First-principles data

* orthorhombic KEuVO4 [Cmcm, orthorhombic]: r²SCAN magnetisation 0.73 T
* tetragonal Ca2P [I4/mmm, tetragonal]: r²SCAN+rVV10 field gradient Vzz (P) -1.65 ×10²¹ V/m², field gradient's asymmetry (P) 0.00
* monoclinic Pd8SnSi2 [C2/m, monoclinic]: r²SCAN mean interband ε2 from 800 to 2500 nm 27
* orthorhombic CuHfSnS3 [Pmma, orthorhombic]: r²SCAN+rVV10 absorption of a small sphere in water (400 to 700 nm) 11 μm²/μm³, absorption of a small sphere in water (700 to 1350 nm) 8.5 μm²/μm³
* trigonal AcPtI [P-3m1, trigonal]: r²SCAN+rVV10 band centre from the valence band top (filled shells, I 5p) -3.14 eV
* Cs2RbPb2Cl7 [I4/mmm]: r²SCAN+rVV10 shifted to the HSE06 gap refractive index at 589 nm (across c) 1.92, refractive index at 589 nm (along c) 1.88
* tetragonal Ag4Ga [I4/m, tetragonal]: r²SCAN interband ε2 (3 eV) 5.1, interband ε2 (5 eV) 3.5
* rhombohedral Ca2Rh3Cu [R-3m, rhombohedral]: r²SCAN shear modulus 47.1 GPa, Young's modulus 125 GPa, Poisson ratio 0.32, density 7.24 g/cm³, hydrostatic bulk modulus 116 GPa, universal anisotropy index 0.30